{"formula": "CaIr₂Y", "sg": "P4/mmm, tetragonal", "xc": "r2SCAN+rVV10", "density of states within about 0.2 eV of the Fermi energy [states/eV per atom]": 0.460}